compound & system & functional & remark & harmonic wavenumber [cm-1] \\
\hline
(2×1) reconstruction of clean Si(001) & band of the scissor of SiH2 bonded to C and Ge (one mode per cell) at the reacting site after the step SiH3CH3(g) → SiH2CH3* + H* (at neighbouring atoms of two dimers in one row (bare Si and bare Ge)), cell area 2.4 nm² & rev-vdW-DF2 & the product may have lower forms & 904 \\